First-principles data

Within r²SCAN+rVV10, Tl2AgICl6 (C2/m) is found to have a ΔE(VB1–VB2) of 0.66 eV. Within r²SCAN+rVV10, CsSiHTeSe (Cm) is found to have a ΔE(VB1–VB2) of 0.77 eV. Within r²SCAN+rVV10, Ca5GeSe6 (C2/m) is found to have a ΔE(VB1–VB2) of 0.28 eV. FrLi2P (Pmmn) was studied in r²SCAN+rVV10, where its ΔE(VB1–VB2) equals 0.08 eV. beta-selenious anhydride was studied in r²SCAN+rVV10, where its ΔE(VB1–VB2) equals 0.17 eV. Within r²SCAN+rVV10, C21H17ClFN3O2 (P1) is found to have a ΔE(VB1–VB2) of 0.06 eV. YBS3O12 (C2/c) was studied in DFT (r2SCAN), where its ΔE(VB1–VB2) equals 0.00 eV. Sr2La2MgTi3O12 (P2_1/c) was studied in DFT (r2SCAN), where its ΔE(VB1–VB2) equals 0.00 eV. Within DFT (r2SCAN), Rb2Pb2Ti2O7 (P-3m1) is found to have a ΔE(VB1–VB2) of 0.19 eV. Within r²SCAN+rVV10, K2Cu2ThTe4 (C2/m) is found to have a ΔE(VB1–VB2) of 0.25 eV. Al2MoO4(SeO3)2 (Pnma) was studied in DFT (r2SCAN), where its ΔE(VB1–VB2) equals 0.00 eV. KPdF5 (C2/c) was studied in DFT (r2SCAN), where its ΔE(VB1–VB2) equals 0.00 eV. C4H9NO2S (P-1) was studied in r²SCAN+rVV10, where its ΔE(VB1–VB2) equals 0.09 eV. Within DFT (r2SCAN), Li2Ti2NiPdGa2 (P-4m2) is found to have a ΔE(VB1–VB2) of 0.27 eV. Within r²SCAN+rVV10, cinnabar (mercury(II) sulfide) is found to have a ΔE(VB1–VB2) of 0.00 eV. Zr2CoIrAs2 (Pm) was studied in DFT (r2SCAN), where its ΔE(VB1–VB2) equals 0.00 eV. Within DFT (r2SCAN), Na2CaHfH8 (I-4) is found to have a ΔE(VB1–VB2) of 0.31 eV. Cs2In4O7 (P-31m) was studied in DFT (r2SCAN), where its ΔE(VB1–VB2) equals 0.00 eV. Within DFT (r2SCAN), Li7N2At (R3m) is found to have a ΔE(VB1–VB2) of 0.00 eV. Within DFT (r2SCAN), Rb3HgZn2F9 (P-3m1) is found to have a ΔE(VB1–VB2) of 0.00 eV. CdPdF4 (I4/mcm) was studied in DFT (r2SCAN), where its ΔE(VB1–VB2) equals 0.01 eV. Within r²SCAN+rVV10, KCdCl3 (Pnma) is found to have a ΔE(VB1–VB2) of 0.00 eV. Within r²SCAN+rVV10, K3TlIn2Br6 (C2/m) is found to have a ΔE(VB1–VB2) of 0.00 eV. Rb2SnCl6 (rubidium hexachlorostannate(IV)) (Fm-3m) was studied in r²SCAN+rVV10, where its ΔE(VB1–VB2) equals 0.00 eV.